Calculated properties

## single Mn atom adsorbed on clean RuAl(110), adsorbed without reacting with the surface
DFT-PBEsol results
remark: the same calculation in r2SCAN+rVV10 missed its lab check
energy required to remove the adatom from the surface to vacuum as a free atom: 3.89 eV

## single Sb adatom on W(110)-(2×1)-O with 0.5 ML of O in threefold hollow sites, adsorbed without reacting with the surface
RPBE results
remark: the same calculation in r2SCAN+rVV10 missed its lab check
energy required to remove the adatom from the surface to vacuum as a free atom: 2.66 eV

## a single Nb adatom on hydroxylated α-Al2O3(0001), with 15.3 bridging OH per nm², unreacted with the surface
r2SCAN+rVV10 results
remark: this method missed its lab check; rests on an intact structure that is metastable against reacting with the surface
energy required to remove the adatom from the surface to vacuum as a free atom: 1.46 eV

## individual Mo adatom on a bare (001)-oriented monoclinic WO3 substrate, adsorbed without reacting with the surface
rev-vdW-DF2 results
remark: the same calculation in r2SCAN+rVV10 missed its lab check; an atom lies within the surface; rests on an intact structure that is metastable against reacting with the surface
energy required to remove the adatom from the surface to vacuum as a free atom: 5.25 eV

## a single Mg adatom on bare RuO2(110), unreacted with the surface
DFT-PBEsol results
remark: the same calculation in r2SCAN+rVV10 missed its lab check; the slab's magnetism may be an artefact
energy required to remove the adatom from the surface to vacuum as a free atom: 3.01 eV

## a single Zn adatom on bare β-Si3N4(0001), unreacted with the surface
DFT-PBEsol results
remark: the same calculation in r2SCAN+rVV10 missed its lab check; the intact adatom is only metastable; the surface is metastable, as it has a lower form
energy required to remove the adatom from the surface to vacuum as a free atom: 1.67 eV

## one Sb adatom on adsorbate-free wurtzite ZnO(10-10), adsorbed without reacting with the surface
HSE06+D3(BJ)//r2SCAN+rVV10 results
remark: the same calculation in r2SCAN+rVV10 missed its lab check
energy required to remove the adatom from the surface to vacuum as a free atom: 1.87 eV

## single Zn adatom on Ru(0001), with a quarter layer of O in hcp hollows (2×2), adsorbed without reacting with the surface
r2SCAN+rVV10 results
remark: this method missed its lab check; the slab's magnetism may be an artefact
energy required to remove the adatom from the surface to vacuum as a free atom: 1.48 eV

## single Sb atom adsorbed on clean TiC(100), adsorbed without reacting with the surface
DFT-PBEsol results
remark: the same calculation in r2SCAN+rVV10 missed its lab check
energy required to remove the adatom from the surface to vacuum as a free atom: 3.04 eV

## single adsorbed manganese atom on bare (0001)-oriented theta-TaN terminated by its tantalum plane, adsorbed without reacting with the surface
DFT-PBEsol results
remark: the same calculation in r2SCAN+rVV10 missed its lab check
energy required to remove the adatom from the surface to vacuum as a free atom: 3.76 eV

## lone Re adatom on pristine Si(100) (asymmetric dimers, p(2×2) periodicity), including reactions with the surface
rev-vdW-DF2 results
remark: the same calculation in r2SCAN+rVV10 missed its lab check; an atom lies within the surface; another search's cluster is lower in this method; it reacts with the surface, and a lower structure may well be missing
energy required to remove the adatom from the surface to vacuum as a free atom: 7.71 eV

## one tin atom adsorbed on a 1T-phase HfS2 monolayer, adsorbed without reacting with the surface
rev-vdW-DF2 results
remark: the same calculation in r2SCAN+rVV10 missed its lab check; the program warned about an electronic state
energy required to remove the adatom from the surface to vacuum as a free atom: 2.33 eV